Calculated properties

Task: estimate the scalar-relativistic r2SCAN result for the scandium–niobium neutral-atom pair in isolation (lowest electronic state found, head-on collision, by centre-of-mass energy) (remark: not checked against measurements).
Answer: distance of closest approach r0 at E = 1000 eV 0.572 Å and distance of closest approach r0 at E = 3000 eV 0.3924 Å

Q: What does scalar-relativistic MP2 give for the osmium–bismuth neutral-atom pair in isolation (lowest electronic state found, head-on collision, by centre-of-mass energy) (remark: not checked against measurements; lacks spin-orbit coupling, which matters here)?
A: The distance of closest approach r0 at E = 1 eV is 2.011 Å, the distance of closest approach r0 at E = 3 eV is 1.938 Å and the distance of closest approach r0 at E = 100 eV is 1.308 Å.